First-principles data

When a sheet of Sn2Ge2SSe3 (space group Pm) (1 layer) is calculated with PW91 (remark: doubtful), the CBM depth below vacuum is 3.29 eV.
When a two-dimensional (2D) nanosheet of Sn<sub>2</sub>TeSe is calculated with DFT (PBE), the CBM depth below vacuum is 3.40 eV.
We ran HSE06@PBE on a two-dimensional (2D) nanosheet of Sn<sub>3</sub>S<sub>4</sub>Se<sub>2</sub> (space group C2/m, No. 12) (1L) and found that its CBM depth below vacuum is 4.98 eV.
We ran DFT (LDA) on the (0001) surface of β-Ge3N4 (space group P63/m) (6.2 Å film) and found that its CBM depth below vacuum is 5.18 eV.
We ran DFT (PBEsol) on the (100) face of SrHfO<sub>3</sub> (strontium hafnium oxide) (space group Pnma, No. 62) (t<sub>film</sub> = 8.6 Å) and found that its CBM depth below vacuum is 2.28 eV.
When the (001) face of HfSiO<sub>4</sub> (space group P2<sub>1</sub>/c, No. 14) (t<sub>film</sub> = 7.5 Å) is calculated with HSE06@PBE, the CBM depth below vacuum is 2.14 eV.
We ran HSE06@PBE on the (110) face of zircon-type ZrSiO<sub>4</sub> (t<sub>film</sub> = 7.0 Å) and found that its CBM depth below vacuum is 2.71 eV.
When a sheet of Bi2Sb2S3Te2Se (space group Cm) (2 layers) is calculated with PBE+D3(BJ) (remark: doubtful), the CBM depth below vacuum is 4.36 eV.